First-principles data

According to DFT (LDA), Pb3Ge2Si (space group P3m1) (at 1 GPa) has a calculated band gap of 0.00 eV. At the DFT-PBE level, Ge3Si5 (space group Cmm2) (at 2 GPa) shows a unit cell dimension a of 7.817 Å, a b lattice parameter of 7.827 Å, a lattice parameter c of 5.531 Å, a density of 3.516 g cm⁻³, an avg. NN distance rNN of 2.380 Å and a shortest Ge–neighbor distance in the first coordination shell of 2.406 Å. At the PBE+U level, CaLaCr2O6 (space group Pc) shows a net magnetic moment μ of 0.10 Bohr magnetons per atom. At the DFT (r2SCAN) level, Cu3VTi2 (space group P3m1) (at 8 GPa) shows a N(E) within ~0.2 eV of EF of 0.853 states/eV per atom. According to vdW-DF-cx, calcite-type ScBO3 (+2.4% shear strain between [0001] and [1-100]) (remark: doubtful) has a hole effective mass (harmonic mean over directions) of 1.380 mₑ. At the PBE+D3 level, a sheet of GaN shows a VBM depth below vacuum of 5.28 eV. At the DFT (LDA) level, In2NCl (space group Pmn21) shows a volume per atom of 20.7 Å^3/atom. At the DFT (LDA) level, Sn4Se3Te (space group Pm) shows an average electron effective mass of 0.20 mₑ. According to r2SCAN0, SnTi2Pb3O9 (space group Pm) (+2.25% biaxial strain in the (001) plane, other dimensions held) has a calculated band gap of 4.51 eV. According to DFT-PBEsol, Ti2ZrBa3O9 (space group P4mm) (-1.2% uniaxial strain along [100]) has a volume per atom of 13.2 Å^3/atom. According to SCAN, Al3Co (space group Pm-3m) (+2.4% uniaxial strain along [111], other dimensions held) has a N(E) within ~0.2 eV of EF of 0.352 states/eV per atom and an average electron speed at the Fermi level of 5.811 10⁵ m/s. At the DFT-PBE level, gamma-CuTi (at 3 GPa) shows a N(E) within ~0.2 eV of EF of 0.583 states/eV per atom and an average electron speed at the Fermi level of 3.849 10⁵ m/s. According to DFT-PBE, CrTaTe4 (space group Cmmm) has a N(E) within ~0.2 eV of EF of 0.562 states/eV per atom, a spin polarisation near the Fermi level of 24.88 % and a highest spin moment of any atom of 2.465 Bohr magnetons. According to DFT-PBEsol, hexagonal ReB2 (space group P63/mmc) (+2% uniaxial strain along [1-100], other dimensions held) has a lowest q = 0 optical phonon frequency ν_opt (minus sign if imaginary) of 147.8 cm-1. According to DFT-PBE, Sn3SiO8 (space group R-3) (remark: without LO-TO splitting) has a top zone-centre optical mode of 674 cm-1. According to DFT-PBE, Ga2InP3 (space group Imm2) has a volume per atom of 22.6 Å^3/atom.